{"compound": "aqueous-phase [MoO(C₂H₆O₇P₂)(OH)(H₂O)₂]", "system": "distorted octahedral, doublet, ligand bound by 2 phosphoryl O, protonated at alcohol O and phosphoryl O ×2; ligand, in any protonation state: 1-hydroxyethane-1,1-diphosphonate", "method": "ωB97M-V/SMD//B3LYP-D4 with no outer waters", "minimum Mo–O(phosphoryl) Wiberg bond order": 0.33, "greatest Mo–phosphoryl O bond order (Wiberg) to the ligand": 0.59, "Wiberg bond order between Mo and the oxo ligand": 1.97, "Mo-OH bond order (Wiberg)": 0.72, "lowest Mo–OH2 Wiberg bond index": 0.32, "maximum molybdenum–water bond order (Wiberg)": 0.34}